Computed values

At the RPBE//rev-vdW-DF2 level, the reaction Ru(tmm)(CO)3* → Ru(tmm)(CO)2* + CO* on Ru(10-15) precovered with 8.9 O per nm² (1.69 nm² cell, tmm: trimethylenemethane) (remark: the layer has a lower arrangement that the search missed; the barrier may be far too high, as the path may not begin at the reactant's lowest pose; the layer rearranges into a higher form than its reference, and a lower one may exist; the search may have missed a lower arrangement of the layer; the clean surface's value is doubtful) shows a ΔΔE_TS (covered − clean, each vs. gas phase) of 2.37 eV.
At the r2SCAN+rVV10//rev-vdW-DF2 level, the reaction CH3CH2OH* → CH3CHOH* + H* on Ir(111) precovered with 3.1 acac per nm² (1.61 nm² cell, acac: acetylacetonate) (remark: the same calculation in rev-vdW-DF2 missed its lab check on clean surfaces' barriers; the layer has a lower arrangement that the search missed; the search may have missed a lower arrangement of the layer; the clean surface's cell may differ in width) shows a ΔΔE_TS (covered − clean, each vs. gas phase) of 0.53 eV.